* SiC (carborundum) in P63mc, interstitial N at the C core of the vacancy-type Frank partial dislocation, 4H polytype, b = 1/4[0001], ξ along ⟨11-20⟩, faulted (0001) plane, lowest-energy core among those searched, 12.3 Å line length per defect: r²SCAN distance from N to its nearest atom (at the core, charge +1) 1.38 Å, Löwdin charge of N (at the core, charge +1) -0.68 e, distance of its best site from the core's centre (charge +1) 2.1 Å, excess Voronoi volume of its best site in the clean core (charge +1) 2.9 %